## Al3InBP5 (Cm, no. 8)
rSCAN results
remark: doubtful: it includes the strain energy of another functional's geometry
energy of mixing from In4BP5 and Al4BP5 in the Cm structure: 5.903 meV/atom